Simulation summary

Q: What does r2SCAN+U give for cobalt gallate (CoGa2O4) in Imma (at 600 K)?
A: The frequency ω at which the normalized cumulative κL of 100 nm grains reaches 50% is 101 cm-1 and the frequency ω at which the normalized cumulative κL of 100 nm grains reaches 90% is 269 cm-1.

Q: What does DFT (r2SCAN) give for LaOS in Cmce (at 600 K)?
A: The median heat-carrier MFP is 13 nm, the median phonon group velocity (heat-carrying modes) is 2.8 km s⁻¹ and the median relaxation time of heat-carrying phonons is 4.9 ps.

Q: What does r2SCAN+rVV10 and r2SCAN give for Al4BaSe7 in Pc (remark: signs depend on the cell's orientation)?
A: The piezoelectric charge coefficient d31 is -0.3 pC/N, the piezoelectric charge coefficient d32 is -4.3 pC/N, the piezoelectric charge coefficient d33 is 5.6 pC/N and the piezoelectric charge coefficient d35 is 15.1 pC/N.

Task: estimate the DFT (r2SCAN) result for monazite-type yttrium orthophosphate (at 600 K).
Answer: median heat-carrier MFP 5.4 nm, median phonon group velocity (heat-carrying modes) 3.2 km s⁻¹ and median relaxation time of heat-carrying phonons 1.7 ps

Task: estimate the HSE06+SOC result for mobile holes (h⁺) in SnLa2O5 in Pbam.
Answer: (PF/τ)_max (300 K) 11 ×10¹⁰ W/(m K² s), (PF/τ)_max (600 K) 21 ×10¹⁰ W/(m K² s) and (PF/τ)_max (900 K) 25 ×10¹⁰ W/(m K² s)

Q: What does r2SCAN+rVV10 give for Bi2Mg2Ca in P-3m1?
A: The average on-site force constant of Ca is 47 N/m, the average on-site force constant of Mg is 64 N/m and the average on-site force constant of Bi is 89 N/m.

Q: What does r2SCAN+SOC give for mobile holes (h⁺) in delafossite-type copper tantalum nitride (remark: The undoped crystal's own electrons and holes change the coefficient by 10 μV/K or more up to 10¹⁸ per cm³ at 600 K and up to 10¹⁹ at 900 K, and the second set's often at heavier doping and lower temperature too. Those values hang on the gap, and on giving electrons and holes the same relaxation time. r2SCAN usually makes a gap too narrow. HSE06 gives these bands a gap of 1.45 eV)?
A: The absolute Seebeck coefficient S(T = 900 K) at doping level N = 1e+18 cm⁻³ is 38 μV K⁻¹, the absolute Seebeck coefficient S(T = 900 K) at doping level N = 1e+19 cm⁻³ is 418 μV K⁻¹, the absolute Seebeck coefficient S(T = 900 K) at doping level N = 1e+20 cm⁻³ is 307 μV K⁻¹ and the absolute Seebeck coefficient S(T = 900 K) at doping level N = 1e+21 cm⁻³ is 185 μV K⁻¹.

Q: What does DFT (r2SCAN) give for CuIr3 in R-3m?
A: The Drude plasma frequency is 7.7 eV, the root-mean-square Fermi velocity is 0.68 ×10⁶ m/s, the spin-summed Fermi-level DOS is 0.67 per eV per atom, the electron-phonon coupling strength is 0.31, the transport EPC parameter is 0.35 and the phonon energy at which the cumulative transport electron-phonon coupling reaches half its total is 18 meV.

Q: What does DFT (r2SCAN) give for C5H6BiCl4N in Cc (remark: signs depend on the cell's orientation)?
A: The SHG tensor component d33 is 1.17 pm/V, the SHG tensor component d32 is -0.98 pm/V, the SHG tensor component d13 is 0.53 pm/V, the SHG tensor component d12 is 0.22 pm/V, the SHG tensor component d31 is 0.07 pm/V and the SHG tensor component d11 is 0.02 pm/V.

Q: What does DFT (r2SCAN) give for Al7Au3Er in R-3c?
A: The average on-site force constant of Er is 90 N/m, the average on-site force constant of Au is 154 N/m and the average on-site force constant of Al is 114 N/m.

Task: estimate the DFT (r2SCAN) result for GaScBa2O5 in Imma.
Answer: formation energy -3.03 eV per atom

Q: What does DFT (r2SCAN) give for Ag2InAsS4 in P1 (remark: signs depend on the cell's orientation)?
A: The EO coefficient r33 is -1.97 pm/V, the EO coefficient r52 is -1.95 pm/V, the EO coefficient r42 is 1.93 pm/V, the EO coefficient r23 is 1.39 pm/V, the EO coefficient r62 is 1.35 pm/V and the EO coefficient r63 is -1.31 pm/V.

Task: estimate the DFT (r2SCAN) result for Ca2Sn3O8 in P63mc (remark: signs depend on the cell's orientation).
Answer: e15 component of the piezoelectric stress tensor 0.14 C/m², e31 component of the piezoelectric stress tensor 0.42 C/m² and e33 component of the piezoelectric stress tensor -0.35 C/m²

Task: estimate the r2SCAN+rVV10 and r2SCAN result for cadmium indium selenide (CdIn2Se4) in P-42m.
Answer: electron Fröhlich coupling constant 0.510, electron polaron binding energy 12 meV, polaronic electron mass 0.16 m_e and effective LO phonon energy ħω_LO 23 meV

Q: What does r2SCAN+SOC give for mobile holes (h⁺) in RbCdCO3F in P-6c2 (remark: The holes are so heavy that they may hop rather than move in bands, which the calculation assumes)?
A: The (PF/τ)_max (300 K) is 23 ×10¹⁰ W/(m K² s), the (PF/τ)_max (600 K) is 24 ×10¹⁰ W/(m K² s) and the (PF/τ)_max (900 K) is 22 ×10¹⁰ W/(m K² s).

Task: estimate the DFT (r2SCAN) result for ZnMgCuF6 in P4_2nm (remark: without LO-TO splitting).
Answer: highest optical phonon frequency at Γ 534 cm-1